We ran r2SCAN+U+rVV10 on hexagonal BaGeO3 in P6_3mc (no spin) and found that its density is 6.17 g/cm³. Measurements on BaGeO3 (hexagonal) find a density of 4.73 g/cm³.
We ran DFT (PBE) on monoclinic Fe5F12 (iron fluoride) in C2/m and found that its density is 3.68 g/cm³, its energy above competing phases is 51 meV/atom and its cohesive energy is 4.29 eV/atom.